Calculated properties

rhombohedral Pb$_{2}$Au$_{3}$P$_{2}$ [#166]; r2SCAN; volume: 23.8 Å³/atom
rhombohedral KAsO$_{3}$ [#148]; r2SCAN; heat of formation: -1.66 eV/atom
SbPH3Cl3 [P21/m]; r2SCAN+D4; D$_{calc}$: 2.55 g/cc; formation energy with respect to competing phases: 12 meV/atom
orthorhombic Lu$_{2}$S$_{3}$ [#62]; r2SCAN+rVV10; volume: 20.0 Å³/atom
monoclinic Mn$_{5}$C$_{2}$ [#15], double counting: fixed, kelvin: 600; PBEsol+DMFT at 600 K with a fixed double counting; DMFT magnetic-ion character of the band-edge states (lesser of the two edge values, 0 if there is no gap or a broad band defines it): 0.0 %
triclinic Li$_{8}$O$_{9}$As$_{2}$ [#2]; r2SCAN; D$_{calc}$: 2.94 g/cc; cohesion energy: 4.32 eV/atom
Mg2SbN3 [Cc]; HSE06; computed E$_{g}$: 2.48 eV
rhombohedral Bi$_{2}$Pt$_{2}$Li$_{3}$Na [#160]; r2SCAN; D$_{calc}$: 9.53 g/cc; cohesion energy: 3.22 eV/atom; density of states at the Fermi level: 0.29 per eV per atom
hexagonal SnRbAs [#186]; r2SCAN+rVV10; total magnetic moment per atom: 0.00 μB per atom
tetragonal GaCoLiH$_{5}$ [#129]; PBE; heat of formation: -0.10 eV/atom
hexagonal Ga$_{3}$Ta$_{5}$C [#193]; r2SCAN; total magnetic moment per atom: 0.00 μB per atom
triclinic Mn$_{3}$Y$_{2}$O$_{6}$ [#2]; r2SCAN+U; total magnetic moment per atom: 0.00 μB per atom
tetragonal Ni$_{4}$YP$_{2}$ [#136]; r2SCAN; heat of formation: -0.86 eV/atom
AlPO4 [P6cc]; HSE06; computed smallest direct gap: 7.39 eV
triclinic Al$_{2}$Fe$_{2}$Ba$_{2}$H$_{13}$ [#1], element: Fe; r2SCAN, contact part; Fe contact hyperfine field B$_{c}$: 0.60 T
monoclinic Sm$_{2}$S$_{2}$IBr [#7]; PBE; D$_{calc}$: 5.43 g/cc; formation energy with respect to competing phases: 31 meV/atom